- a Ge vacancy near the interface of GeO2 on Ge(001), 3.5 Å into the Ge from interface 1, at a site bonded to 4 Ge: HSE06 (remark: one site in one model; this method missed its lab check) isotropic hyperfine coupling constant A$_{iso}$ of the 73Ge nucleus with the most spin density, charge state -3 -187.6 MHz
- Ge_Si in the vicinity of the SiO$_{2}$/Si$_{3}$N$_{4}$ heterointerface, a-SiO$_{2}$ side, 0.9 Å from interface 2, local coordination 1 N + 3 O: HSE06 (remark: one site in one model; this method missed its lab check) isotropic hyperfine coupling constant A$_{iso}$ of the 73Ge nucleus with the most spin density, charge state -1 -796.1 MHz
- a Ge vacancy near the interface of SiO2 on relaxed Si0.25Ge0.75(001), 9.0 Å into the Si0.25Ge0.75 from interface 2, at a site bonded to 3 Ge + 1 Si: HSE06 (remark: one site in one model; this method missed its lab check) isotropic hyperfine coupling constant A$_{iso}$ of the 73Ge nucleus with the most spin density, charge state -1 -144.7 MHz